First-principles data

formula, system, method, remark, core-level Ru 3d5/2 binding-energy shift (relative to the substrate's own line) [eV]
pristine RuAl (110) facet, "surface Ru atom (bonded to 6 Al and 4 Ru, and to F of the adsorbate; level with the adsorbate-free surface's top heavy atom) beside reacted HF (split into F (on Al and Ru) and H (on Ru)), coverage 1.00 per nm²", RPBE ΔSCF on r²SCAN+rVV10 geometries, "its lab check passed, but had no case like this; other products may be lower", -0.16